Relaxed structures from a DFT study of the reaction O-GaMe2* + H2O2 → O-GaMe(OMe)* + H2O (oxidant's insertion; following O-H* + GaMe3 → O-GaMe2* + CH4; the grafted Ga is bonded to one O and one OH of the surface) on hydroxylated β-Ga2O3(010), with 5.8 terminal OH and 5.8 bridging OH per nm²

They can include metastable forms and reference structures, such as a clean host or a free molecule. Learned potentials proposed many of the starting structures, and made any amorphous part.

A slab (C2Ga49H39O90), relaxed in r2SCAN+rVV10 with the first 64 atoms held:
180
Lattice="11.595 0 0 -2.9132 11.8541 0 0 0 27.5" pbc="T T F"
H 0.086 2.013 6
H 5.876 2.017 6.003
H 3.481 5.823 6.08
H 9.279 5.826 6.08
H 0.776 6.104 6.14
H 6.575 6.106 6.142
H 3.143 9.469 6.338
H 8.938 9.467 6.337
O 2.661 6.245 6.366
O 8.458 6.245 6.366
O -0.102 5.953 6.536
O 5.697 5.956 6.538
O 2.764 10.25 6.752
O 8.56 10.249 6.75
O -0.211 1.915 6.909
O 5.583 1.913 6.912
H -0.789 7.461 7.334
H 5.008 7.463 7.335
H 4.661 0.448 7.402
H 10.461 0.448 7.402
H -1.98 11.414 7.382
H 3.818 11.414 7.382
H 4.384 3.201 7.571
H 10.173 3.206 7.567
Ga 0.117 4.928 8.009
Ga 5.914 4.929 8.009
Ga 2.827 6.977 7.999
Ga 8.624 6.977 8
O 1.466 0.061 8.066
O 7.262 0.062 8.067
O -1.32 7.886 8.054
O 4.476 7.888 8.054
O 1.3 11.826 8.138
O 7.098 11.827 8.137
O 1.547 3.789 8.156
O 7.344 3.789 8.156
O 4.306 3.982 8.152
O 10.102 3.982 8.155
O 1.374 8.075 8.206
O 7.172 8.075 8.206
Ga 1.709 9.922 8.244
Ga 7.506 9.922 8.244
Ga 1.116 1.959 8.26
Ga 6.912 1.959 8.261
Ga 2.921 4.041 9.534
Ga 8.717 4.042 9.535
Ga 4.236 1.048 9.644
Ga 10.034 1.049 9.644
O 2.686 2.036 9.598
O 8.483 2.036 9.598
O 0.06 5.902 9.586
O 5.857 5.903 9.587
O 2.857 5.961 9.554
O 8.654 5.961 9.554
Ga -0.03 7.827 9.558
Ga 5.768 7.827 9.558
O 0.17 9.834 9.603
O 5.967 9.835 9.604
Ga -1.381 10.825 9.586
Ga 4.416 10.825 9.586
O 2.834 9.941 9.747
O 8.632 9.941 9.747
O 0.026 1.931 9.768
O 5.823 1.93 9.769
O -1.297 7.87 11.046
O 4.508 7.875 11.042
O 1.541 3.853 11.135
O 7.344 3.856 11.13
O 4.148 3.977 11.054
O 9.943 3.993 11.059
Ga -0.035 4.844 11.075
Ga 5.761 4.836 11.069
Ga 2.899 7.001 11.074
Ga 8.692 6.985 11.098
O 1.327 8.008 11.138
O 7.128 8.002 11.137
O 4.273 0.043 11.185
O 10.074 0.045 11.182
Ga 1.331 1.876 11.217
Ga 7.133 1.876 11.21
Ga 1.548 9.985 11.205
Ga 7.348 9.986 11.207
O -1.397 11.82 11.151
O 4.398 11.816 11.152
O 8.58 2.065 12.647
Ga 2.98 4.045 12.572
Ga 8.782 4.06 12.583
O 0.045 5.9 12.584
O 5.834 5.883 12.582
O 2.811 5.957 12.593
O 8.607 5.974 12.641
Ga -0.141 7.811 12.569
Ga 5.689 7.801 12.563
O 0.091 9.788 12.647
O 5.899 9.788 12.634
Ga 4.356 1.076 12.714
Ga 10.155 1.065 12.72
O 0.169 1.934 12.736
O 5.968 1.942 12.723
O 2.775 2.068 12.654
O 2.715 9.93 12.73
O 8.516 9.936 12.727
Ga -1.473 10.81 12.696
Ga 4.332 10.795 12.693
O 4.261 4.007 14.041
O 10.056 4.036 14.044
O 4.395 7.847 14.007
Ga 0.057 4.898 14.112
Ga 5.867 4.853 14.094
Ga 2.82 6.947 14.14
O -1.417 7.828 14.061
O 4.285 0.037 14.231
O 10.067 0.024 14.229
Ga 7.239 1.888 14.212
O 1.613 3.913 14.195
O 7.434 3.904 14.165
Ga 8.595 6.911 14.244
O 1.262 7.94 14.161
O 7.064 7.959 14.177
Ga 1.462 9.965 14.207
Ga 7.255 9.954 14.212
O -1.416 11.829 14.24
O 4.372 11.824 14.227
Ga 1.404 1.896 14.251
Ga -0.24 7.858 15.503
Ga 5.496 7.881 15.522
O 5.823 1.999 15.561
O 2.782 2.137 15.608
O 8.592 2.142 15.614
Ga 3.165 3.996 15.553
Ga 8.956 4.016 15.579
O 0.096 5.974 15.64
O 5.873 5.977 15.562
O 0.077 9.713 15.569
O 5.833 9.728 15.563
O 0.05 1.914 15.652
O 2.871 5.892 15.676
O 2.755 9.899 15.722
O 8.559 9.918 15.702
Ga 4.237 1.042 15.782
Ga 10.02 1.009 15.797
O 8.676 5.907 15.822
Ga -1.384 10.807 15.775
Ga 4.394 10.835 15.789
H -0.086 2.735 16.179
H 6.173 2.448 16.347
H -0.367 5.437 16.329
H 6.158 5.627 16.431
H 3.41 6.394 16.362
H 2.211 10.282 16.443
H 8.037 10.321 16.436
O 10.438 3.944 16.788
O 4.41 7.542 16.988
O 4.066 3.953 17.214
O -1.155 7.799 17.17
O 4.453 0.087 17.304
O 7.172 3.658 17.27
H 7.063 8.689 17.305
O 7.309 11.831 17.271
H 4.036 8.321 17.407
O 4.479 11.631 17.405
O -1.212 11.416 17.466
Ga 8.813 6.719 17.58
H -1.195 8.669 17.587
H 10.239 4.019 17.724
H 5.41 4.373 17.69
H 0.656 11.744 17.667
H 6.443 11.663 17.678
H 3.585 11.838 17.714
H 0.899 0.015 17.756
H 3.709 3.247 17.762
O 6.377 4.701 17.905
H 7.512 3.151 18.023
C 7.437 8.018 18.075
H 6.589 7.51 18.536
H 7.891 8.661 18.838
H 8.939 4.596 19.138
H -1.087 5.443 19.086
C 9.424 5.572 19.067
H 9.153 6.104 19.983

A slab (C2Ga49H39O90), relaxed in r2SCAN+rVV10 with the first 64 atoms held:
180
Lattice="11.595 0 0 -2.9132 11.8541 0 0 0 27.5" pbc="T T F"
H 0.086 2.013 6
H 5.876 2.017 6.003
H 3.481 5.823 6.08
H 9.279 5.826 6.08
H 0.776 6.104 6.14
H 6.575 6.106 6.142
H 3.143 9.469 6.338
H 8.938 9.467 6.337
O 2.661 6.245 6.366
O 8.458 6.245 6.366
O -0.102 5.953 6.536
O 5.697 5.956 6.538
O 2.764 10.25 6.752
O 8.56 10.249 6.75
O -0.211 1.915 6.909
O 5.583 1.913 6.912
H -0.789 7.461 7.334
H 5.008 7.463 7.335
H 4.661 0.448 7.402
H 10.461 0.448 7.402
H -1.98 11.414 7.382
H 3.818 11.414 7.382
H 4.384 3.201 7.571
H 10.173 3.206 7.567
Ga 0.117 4.928 8.009
Ga 5.914 4.929 8.009
Ga 2.827 6.977 7.999
Ga 8.624 6.977 8
O 1.466 0.061 8.066
O 7.262 0.062 8.067
O -1.32 7.886 8.054
O 4.476 7.888 8.054
O 1.3 11.826 8.138
O 7.098 11.827 8.137
O 1.547 3.789 8.156
O 7.344 3.789 8.156
O 4.306 3.982 8.152
O 10.102 3.982 8.155
O 1.374 8.075 8.206
O 7.172 8.075 8.206
Ga 1.709 9.922 8.244
Ga 7.506 9.922 8.244
Ga 1.116 1.959 8.26
Ga 6.912 1.959 8.261
Ga 2.921 4.041 9.534
Ga 8.717 4.042 9.535
Ga 4.236 1.048 9.644
Ga 10.034 1.049 9.644
O 2.686 2.036 9.598
O 8.483 2.036 9.598
O 0.06 5.902 9.586
O 5.857 5.903 9.587
O 2.857 5.961 9.554
O 8.654 5.961 9.554
Ga -0.03 7.827 9.558
Ga 5.768 7.827 9.558
O 0.17 9.834 9.603
O 5.967 9.835 9.604
Ga -1.381 10.825 9.586
Ga 4.416 10.825 9.586
O 2.834 9.941 9.747
O 8.632 9.941 9.747
O 0.026 1.931 9.768
O 5.823 1.93 9.769
O -1.296 7.874 11.042
O 4.508 7.877 11.043
O 1.537 3.854 11.132
O 7.345 3.855 11.128
O 4.148 3.975 11.05
O 9.941 3.995 11.064
Ga -0.04 4.848 11.08
Ga 5.764 4.83 11.063
Ga 2.897 7.009 11.062
Ga 8.696 6.985 11.097
O 1.327 8.012 11.135
O 7.128 8 11.14
O 10.074 0.042 11.184
O 4.275 0.05 11.188
Ga 1.324 1.874 11.219
Ga 7.134 1.877 11.215
Ga 1.546 9.992 11.206
Ga 7.35 9.984 11.209
O -1.403 11.819 11.152
O 4.399 11.815 11.154
O 8.577 2.062 12.646
Ga 2.97 4.047 12.557
Ga 8.783 4.06 12.598
O 0.043 5.904 12.59
O 5.837 5.878 12.578
O 2.807 5.958 12.573
O 8.617 5.979 12.638
Ga -0.137 7.821 12.564
Ga 5.688 7.793 12.562
O 0.094 9.803 12.634
O 5.901 9.773 12.645
Ga 4.354 1.087 12.716
Ga 10.151 1.063 12.725
O 0.164 1.934 12.737
O 5.967 1.952 12.732
O 2.769 2.075 12.656
O 2.718 9.93 12.731
O 8.513 9.92 12.734
Ga -1.479 10.807 12.699
Ga 4.336 10.795 12.696
O 4.246 4.022 14.033
O 4.407 7.811 14.017
O -1.41 7.859 14.045
O 10.044 4.032 14.062
Ga 5.863 4.841 14.08
Ga 0.035 4.905 14.124
Ga 2.8 6.967 14.102
O 1.255 7.96 14.141
O 10.065 0.012 14.227
O 4.287 0.062 14.237
Ga 7.242 1.889 14.223
O 1.596 3.915 14.196
O 7.435 3.917 14.156
Ga 8.629 6.911 14.243
O 7.052 7.902 14.214
Ga 7.251 9.944 14.22
Ga 1.461 9.992 14.206
O -1.419 11.834 14.237
O 4.372 11.818 14.231
Ga 1.397 1.896 14.256
Ga 3.126 4.004 15.522
Ga -0.235 7.883 15.493
Ga 5.52 7.851 15.526
O 0.076 9.736 15.543
O 5.852 2.021 15.605
O 8.595 2.129 15.6
O 2.798 2.159 15.621
Ga 8.954 4.001 15.633
O 2.805 5.919 15.642
O 0.085 5.996 15.641
O 5.83 9.7 15.559
O 0.053 1.902 15.654
O 5.856 5.858 15.683
O 2.748 9.898 15.721
O 8.554 9.911 15.701
Ga 10.018 0.998 15.801
Ga 4.256 1.063 15.8
O 8.757 5.944 15.816
Ga -1.392 10.813 15.774
Ga 4.394 10.814 15.787
H -0.099 2.731 16.173
H -0.375 5.457 16.333
H 5.14 5.501 16.265
H 3.308 6.461 16.323
H 2.212 10.32 16.433
H 8.031 10.327 16.432
H 6.289 2.249 16.453
H 6.86 4.97 16.681
O 10.48 3.935 16.782
O 4.377 7.51 16.961
O 4.235 4.185 17.072
O 7.46 4.347 17.181
O -1.115 7.872 17.168
O 4.47 0.034 17.271
H 7.105 8.571 17.272
O 7.323 11.798 17.255
H 4.03 8.3 17.385
O 4.537 11.559 17.416
O -1.21 11.392 17.472
H 5.684 3.687 17.629
Ga 8.928 6.713 17.613
H -1.156 8.748 17.573
H 10.275 3.941 17.721
H 0.678 11.721 17.659
H 6.457 11.651 17.673
H 6.597 0.009 17.752
O 6.611 3.342 17.814
H 3.772 4.6 17.806
H -2.009 11.842 17.777
C 7.433 7.893 18.06
H 6.571 7.328 18.418
H 7.762 8.536 18.883
H -0.828 5.479 18.978
C 9.694 5.649 19.082
H 9.18 4.701 19.254
H 9.557 6.246 19.988

A slab (C2Ga49H39O90), relaxed in r2SCAN+rVV10 with the first 64 atoms held:
180
Lattice="11.595 0 0 -2.9132 11.8541 0 0 0 27.5" pbc="T T F"
H 0.086 2.013 6
H 5.876 2.017 6.003
H 3.481 5.823 6.08
H 9.279 5.826 6.08
H 0.776 6.104 6.14
H 6.575 6.106 6.142
H 3.143 9.469 6.338
H 8.938 9.467 6.337
O 2.661 6.245 6.366
O 8.458 6.245 6.366
O -0.102 5.953 6.536
O 5.697 5.956 6.538
O 2.764 10.25 6.752
O 8.56 10.249 6.75
O -0.211 1.915 6.909
O 5.583 1.913 6.912
H -0.789 7.461 7.334
H 5.008 7.463 7.335
H 4.661 0.448 7.402
H 10.461 0.448 7.402
H -1.98 11.414 7.382
H 3.818 11.414 7.382
H 4.384 3.201 7.571
H 10.173 3.206 7.567
Ga 0.117 4.928 8.009
Ga 5.914 4.929 8.009
Ga 2.827 6.977 7.999
Ga 8.624 6.977 8
O 1.466 0.061 8.066
O 7.262 0.062 8.067
O -1.32 7.886 8.054
O 4.476 7.888 8.054
O 1.3 11.826 8.138
O 7.098 11.827 8.137
O 1.547 3.789 8.156
O 7.344 3.789 8.156
O 4.306 3.982 8.152
O 10.102 3.982 8.155
O 1.374 8.075 8.206
O 7.172 8.075 8.206
Ga 1.709 9.922 8.244
Ga 7.506 9.922 8.244
Ga 1.116 1.959 8.26
Ga 6.912 1.959 8.261
Ga 2.921 4.041 9.534
Ga 8.717 4.042 9.535
Ga 4.236 1.048 9.644
Ga 10.034 1.049 9.644
O 2.686 2.036 9.598
O 8.483 2.036 9.598
O 0.06 5.902 9.586
O 5.857 5.903 9.587
O 2.857 5.961 9.554
O 8.654 5.961 9.554
Ga -0.03 7.827 9.558
Ga 5.768 7.827 9.558
O 0.17 9.834 9.603
O 5.967 9.835 9.604
Ga -1.381 10.825 9.586
Ga 4.416 10.825 9.586
O 2.834 9.941 9.747
O 8.632 9.941 9.747
O 0.026 1.931 9.768
O 5.823 1.93 9.769
O -1.297 7.873 11.044
O 4.507 7.878 11.04
O 1.54 3.852 11.133
O 7.345 3.856 11.129
O 4.15 3.977 11.05
O 9.945 3.994 11.058
Ga -0.035 4.846 11.077
Ga 5.764 4.836 11.071
Ga 2.896 7.009 11.065
Ga 8.693 6.986 11.097
O 1.326 8.014 11.138
O 7.127 8.002 11.14
O 4.273 0.047 11.188
O 10.075 0.042 11.182
Ga 1.329 1.874 11.217
Ga 7.134 1.875 11.209
Ga 1.546 9.99 11.208
Ga 7.35 9.983 11.209
O -1.4 11.819 11.152
O 4.4 11.814 11.153
O 8.58 2.063 12.642
Ga 2.98 4.047 12.563
Ga 8.784 4.059 12.583
O 0.047 5.906 12.584
O 5.841 5.886 12.584
O 2.81 5.959 12.576
O 8.613 5.975 12.638
Ga -0.143 7.819 12.569
Ga 5.682 7.799 12.563
O 0.09 9.798 12.646
O 5.899 9.78 12.643
Ga 4.357 1.075 12.722
Ga 10.154 1.063 12.72
O 0.17 1.93 12.736
O 5.969 1.94 12.722
O 2.776 2.07 12.657
O 2.711 9.938 12.738
O 8.514 9.925 12.734
Ga -1.479 10.81 12.7
Ga 4.333 10.795 12.696
O 4.268 4.023 14.026
O 10.061 4.03 14.037
O 4.388 7.845 14.005
Ga 0.055 4.901 14.112
Ga 5.876 4.869 14.106
Ga 2.803 6.957 14.113
O -1.422 7.841 14.054
O 10.068 0.01 14.222
Ga 7.238 1.892 14.208
O 1.613 3.914 14.184
O 7.438 3.91 14.16
Ga 8.606 6.903 14.246
O 7.052 7.926 14.203
O 1.254 7.955 14.155
Ga 7.249 9.94 14.219
Ga 1.46 9.978 14.219
O -1.414 11.834 14.241
O 4.371 11.826 14.228
O 4.287 0.052 14.251
Ga 1.41 1.901 14.251
Ga 3.173 4.005 15.527
Ga -0.253 7.867 15.503
Ga 5.492 7.858 15.525
O 5.814 2.036 15.557
O 8.61 2.131 15.584
O 2.792 2.165 15.623
Ga 8.963 4.014 15.583
O 5.877 5.941 15.635
O 0.085 5.984 15.636
O 0.072 9.718 15.566
O 5.822 9.712 15.572
O 0.063 1.904 15.653
O 2.819 5.903 15.65
O 2.754 9.91 15.749
O 8.555 9.918 15.705
Ga 10.035 0.998 15.785
Ga 4.239 1.063 15.808
O 8.707 5.899 15.812
Ga -1.387 10.812 15.777
Ga 4.397 10.841 15.793
H -0.086 2.728 16.176
H 6.171 2.494 16.334
H -0.38 5.442 16.32
H 3.352 6.44 16.32
H 5.364 5.519 16.353
H 2.207 10.346 16.445
H 8.033 10.317 16.442
O 10.465 3.928 16.77
O 4.332 7.535 16.956
O 4.267 4.122 17.09
O -1.178 7.813 17.159
O 4.47 0.037 17.281
O 7.381 3.516 17.273
H 3.861 8.32 17.252
H 7.057 8.627 17.278
O 7.308 11.829 17.268
O 4.484 11.711 17.375
O -1.203 11.423 17.464
Ga 8.81 6.684 17.581
H -1.223 8.68 17.58
H 7.695 2.726 17.747
H 10.263 4.012 17.706
H 0.678 11.724 17.67
H 6.442 11.668 17.674
H 3.587 11.851 17.712
H 0.922 0.043 17.758
H 3.728 4.437 17.823
H 5.758 4.202 17.92
C 7.395 7.943 18.055
O 6.68 4.29 18.283
H 6.53 7.413 18.454
H 7.789 8.577 18.857
H -0.988 5.485 19.021
C 9.519 5.576 19.051
H 9.062 4.59 19.152
H 9.272 6.114 19.97

A slab (C2Ga49H39O90), relaxed in r2SCAN+rVV10 with the first 64 atoms held:
180
Lattice="11.595 0 0 -2.9132 11.8541 0 0 0 27.5" pbc="T T F"
H 0.086 2.013 6
H 5.876 2.017 6.003
H 3.481 5.823 6.08
H 9.279 5.826 6.08
H 0.776 6.104 6.14
H 6.575 6.106 6.142
H 3.143 9.469 6.338
H 8.938 9.467 6.337
O 2.661 6.245 6.366
O 8.458 6.245 6.366
O -0.102 5.953 6.536
O 5.697 5.956 6.538
O 2.764 10.25 6.752
O 8.56 10.249 6.75
O -0.211 1.915 6.909
O 5.583 1.913 6.912
H -0.789 7.461 7.334
H 5.008 7.463 7.335
H 4.661 0.448 7.402
H 10.461 0.448 7.402
H -1.98 11.414 7.382
H 3.818 11.414 7.382
H 4.384 3.201 7.571
H 10.173 3.206 7.567
Ga 0.117 4.928 8.009
Ga 5.914 4.929 8.009
Ga 2.827 6.977 7.999
Ga 8.624 6.977 8
O 1.466 0.061 8.066
O 7.262 0.062 8.067
O -1.32 7.886 8.054
O 4.476 7.888 8.054
O 1.3 11.826 8.138
O 7.098 11.827 8.137
O 1.547 3.789 8.156
O 7.344 3.789 8.156
O 4.306 3.982 8.152
O 10.102 3.982 8.155
O 1.374 8.075 8.206
O 7.172 8.075 8.206
Ga 1.709 9.922 8.244
Ga 7.506 9.922 8.244
Ga 1.116 1.959 8.26
Ga 6.912 1.959 8.261
Ga 2.921 4.041 9.534
Ga 8.717 4.042 9.535
Ga 4.236 1.048 9.644
Ga 10.034 1.049 9.644
O 2.686 2.036 9.598
O 8.483 2.036 9.598
O 0.06 5.902 9.586
O 5.857 5.903 9.587
O 2.857 5.961 9.554
O 8.654 5.961 9.554
Ga -0.03 7.827 9.558
Ga 5.768 7.827 9.558
O 0.17 9.834 9.603
O 5.967 9.835 9.604
Ga -1.381 10.825 9.586
Ga 4.416 10.825 9.586
O 2.834 9.941 9.747
O 8.632 9.941 9.747
O 0.026 1.931 9.768
O 5.823 1.93 9.769
O 4.15 3.975 11.046
O 9.947 3.983 11.048
O -1.298 7.878 11.046
O 4.508 7.878 11.042
O 1.542 3.846 11.133
O 7.341 3.848 11.133
Ga -0.034 4.837 11.067
Ga 5.761 4.833 11.065
Ga 2.898 7.005 11.073
Ga 8.693 6.989 11.094
O 1.327 8.014 11.137
O 7.13 8.008 11.139
O 4.4 11.82 11.149
O 10.07 0.044 11.184
O 4.275 0.05 11.194
Ga 1.332 1.869 11.217
Ga 7.126 1.873 11.223
Ga 1.545 9.991 11.205
Ga 7.349 9.987 11.207
O -1.397 11.814 11.154
Ga 2.987 4.043 12.562
Ga 8.784 4.047 12.565
O 0.046 5.906 12.565
O 5.857 5.892 12.565
O 2.815 5.959 12.589
O 8.618 5.962 12.627
Ga -0.138 7.816 12.57
Ga 5.685 7.804 12.567
O 5.89 9.79 12.648
Ga 4.356 1.062 12.744
Ga 10.149 1.059 12.727
O 0.174 1.911 12.737
O 2.78 2.058 12.658
O 8.577 2.064 12.66
O 0.09 9.796 12.656
O 2.708 9.945 12.725
O 8.51 9.937 12.732
Ga -1.478 10.813 12.706
Ga 4.324 10.807 12.689
O 5.968 1.929 12.75
O 4.301 4.006 14.002
O 10.092 4.015 13.997
O 4.407 7.811 14.013
Ga 0.085 4.903 14.086
Ga 5.884 4.903 14.095
Ga 2.809 6.955 14.138
O -1.419 7.834 14.059
O 1.243 7.932 14.149
O 10.052 0.016 14.239
Ga 1.414 1.894 14.25
O 1.633 3.914 14.159
O 7.428 3.9 14.176
Ga 8.6 6.911 14.221
O 7.053 7.928 14.177
Ga 7.248 9.935 14.213
Ga 1.454 9.96 14.218
O 4.364 11.844 14.229
O 4.288 0.032 14.28
Ga 7.213 1.913 14.26
O -1.409 11.82 14.258
Ga 3.207 4.001 15.509
Ga 9.031 4.016 15.526
Ga -0.255 7.844 15.516
O 0.048 1.925 15.632
O 2.788 2.172 15.61
O 8.593 2.171 15.648
O 0.103 5.966 15.616
O 5.918 5.951 15.629
Ga 5.48 7.847 15.554
O 0.076 9.694 15.602
O 5.848 9.694 15.586
O 2.836 9.787 15.573
O 5.857 1.914 15.724
O 2.851 5.88 15.673
O 8.561 9.873 15.68
Ga 4.394 10.786 15.729
Ga 4.206 1.023 15.842
Ga 10.025 1.017 15.797
O 8.702 5.881 15.775
Ga -1.393 10.783 15.791
H -0.072 2.742 16.168
H 5.716 2.749 16.221
H -0.34 5.427 16.319
H 5.444 5.465 16.345
H 3.368 6.415 16.366
H 8.043 10.245 16.428
H 2.419 9.623 16.474
O 4.556 4.02 16.845
O 10.483 3.963 16.768
O 4.352 7.491 16.982
O -1.185 7.708 17.177
H 6.927 0.615 17.317
H 7.024 8.718 17.305
O 7.329 11.846 17.273
O 4.451 11.608 17.356
O 4.146 0.229 17.466
Ga 8.734 6.684 17.533
O -1.361 11.442 17.47
H 4.053 8.197 17.578
H 3.193 0.155 17.702
H 10.242 3.95 17.698
H -1.12 8.517 17.7
H 6.462 11.664 17.666
H -2.221 11.817 17.71
H 4.271 3.926 17.758
H 1.671 10.597 17.926
O 1.94 9.625 17.973
C 7.409 8.029 18.052
H 3.655 10.442 18.331
H 6.563 7.539 18.538
O 3.209 9.631 18.693
H 8.585 4.391 18.783
H 7.904 8.649 18.808
C 9.057 5.362 18.962
H 10.117 5.212 19.18
H 8.6 5.759 19.872

A slab (C2Ga49H37O88), relaxed in r2SCAN+rVV10 with the first 64 atoms held:
176
Lattice="11.595 0 0 -2.9132 11.8541 0 0 0 27.5" pbc="T T F"
H 0.086 2.013 6
H 5.876 2.017 6.003
H 3.481 5.823 6.08
H 9.279 5.826 6.08
H 0.776 6.104 6.14
H 6.575 6.106 6.142
H 3.143 9.469 6.338
H 8.938 9.467 6.337
O 2.661 6.245 6.366
O 8.458 6.245 6.366
O -0.102 5.953 6.536
O 5.697 5.956 6.538
O 2.764 10.25 6.752
O 8.56 10.249 6.75
O -0.211 1.915 6.909
O 5.583 1.913 6.912
H -0.789 7.461 7.334
H 5.008 7.463 7.335
H 4.661 0.448 7.402
H 10.461 0.448 7.402
H -1.98 11.414 7.382
H 3.818 11.414 7.382
H 4.384 3.201 7.571
H 10.173 3.206 7.567
Ga 0.117 4.928 8.009
Ga 5.914 4.929 8.009
Ga 2.827 6.977 7.999
Ga 8.624 6.977 8
O 1.466 0.061 8.066
O 7.262 0.062 8.067
O -1.32 7.886 8.054
O 4.476 7.888 8.054
O 1.3 11.826 8.138
O 7.098 11.827 8.137
O 1.547 3.789 8.156
O 7.344 3.789 8.156
O 4.306 3.982 8.152
O 10.102 3.982 8.155
O 1.374 8.075 8.206
O 7.172 8.075 8.206
Ga 1.709 9.922 8.244
Ga 7.506 9.922 8.244
Ga 1.116 1.959 8.26
Ga 6.912 1.959 8.261
Ga 2.921 4.041 9.534
Ga 8.717 4.042 9.535
Ga 4.236 1.048 9.644
Ga 10.034 1.049 9.644
O 2.686 2.036 9.598
O 8.483 2.036 9.598
O 0.06 5.902 9.586
O 5.857 5.903 9.587
O 2.857 5.961 9.554
O 8.654 5.961 9.554
Ga -0.03 7.827 9.558
Ga 5.768 7.827 9.558
O 0.17 9.834 9.603
O 5.967 9.835 9.604
Ga -1.381 10.825 9.586
Ga 4.416 10.825 9.586
O 2.834 9.941 9.747
O 8.632 9.941 9.747
O 0.026 1.931 9.768
O 5.823 1.93 9.769
O 4.154 3.977 11.048
O 9.948 3.988 11.047
O -1.297 7.879 11.042
O 4.507 7.877 11.04
O 1.544 3.847 11.137
O 7.34 3.854 11.128
Ga -0.031 4.841 11.072
Ga 5.762 4.846 11.081
Ga 2.897 7.004 11.068
Ga 8.693 6.995 11.086
O 1.328 8.014 11.139
O 7.127 8.008 11.141
O 4.276 0.043 11.185
O 10.071 0.046 11.184
Ga 1.329 1.873 11.219
Ga 7.128 1.875 11.215
Ga 1.548 9.986 11.209
Ga 7.347 9.989 11.21
O -1.399 11.817 11.153
O 4.394 11.818 11.152
O 8.575 2.067 12.647
Ga 2.999 4.039 12.571
Ga 8.777 4.058 12.559
O 0.054 5.908 12.574
O 5.844 5.893 12.596
O 2.814 5.952 12.579
O 8.614 5.971 12.616
Ga -0.143 7.819 12.568
Ga 5.677 7.806 12.567
O 0.085 9.797 12.649
O 5.895 9.792 12.642
Ga 4.354 1.062 12.723
Ga 10.153 1.069 12.723
O 0.178 1.917 12.742
O 5.962 1.937 12.742
O 2.78 2.059 12.657
O 2.709 9.938 12.742
O 8.505 9.938 12.742
Ga -1.483 10.814 12.704
Ga 4.326 10.804 12.696
O 4.293 3.995 14.019
O 10.092 4.018 13.988
O -1.433 7.837 14.046
O 4.381 7.855 13.998
Ga 0.087 4.898 14.094
Ga 5.872 4.897 14.139
Ga 2.803 6.959 14.112
O 4.288 0.03 14.246
O 10.058 0.031 14.236
Ga 7.221 1.919 14.226
O 1.63 3.898 14.186
O 7.431 3.914 14.151
Ga 8.585 6.914 14.209
O 7.038 7.934 14.198
O 1.245 7.952 14.152
Ga 1.444 9.955 14.221
Ga 7.233 9.953 14.222
O 4.373 11.841 14.226
Ga 1.43 1.896 14.257
O -1.407 11.828 14.253
Ga 3.201 4.011 15.547
Ga 9.018 4.02 15.51
Ga -0.282 7.844 15.51
Ga 5.465 7.846 15.541
O 2.835 2.157 15.624
O 8.597 2.178 15.618
O 2.808 5.899 15.63
O 0.077 5.975 15.617
O 0.05 9.688 15.583
O 5.808 9.713 15.566
O 0.074 1.909 15.661
O 5.909 1.967 15.746
O 5.862 5.948 15.678
O 8.539 9.924 15.707
Ga 4.265 1.037 15.802
Ga 10.026 1.031 15.795
O 8.672 5.879 15.755
O 2.733 9.909 15.767
Ga -1.398 10.802 15.787
Ga 4.383 10.827 15.77
H -0.055 2.737 16.179
H -0.364 5.429 16.318
H 3.32 6.419 16.327
H 6.479 1.581 16.448
H 5.324 5.45 16.365
H 8.017 10.324 16.443
H 2.181 10.379 16.446
O 10.47 3.966 16.754
O 4.248 7.621 16.93
O 4.298 4.301 17.014
H 3.661 8.382 17.002
O -1.238 7.723 17.164
O 7.307 0.008 17.268
H 4.763 3.52 17.324
H 6.992 8.719 17.264
O 1.514 11.83 17.267
O 7.28 11.841 17.263
Ga 8.681 6.673 17.511
O -1.218 11.415 17.473
H -1.27 8.573 17.621
H 0.622 11.677 17.636
H 10.228 3.948 17.683
H 6.414 11.718 17.681
H 0.923 0.059 17.764
H 3.575 11.728 17.767
C 7.345 8.011 18.009
H 6.48 7.52 18.458
H 8.523 4.374 18.736
H 7.814 8.618 18.793
C 8.993 5.343 18.934
H 10.049 5.189 19.169
H 8.52 5.73 19.839
